{"formula": "rhombohedral SrY₂Al₉ intermetallic", "sg": "R3̄m", "xc": "r2SCAN meta-GGA", "wavelength (dip in reflectance) [nm]": 520, "reflectance (dip in reflectance) [%]": 62}
{"formula": "TlCd3O4", "sg": "Pmn21", "xc": "r2SCAN meta-GGA", "wavelength (dip in reflectance) [nm]": 550, "reflectance (dip in reflectance) [%]": 9}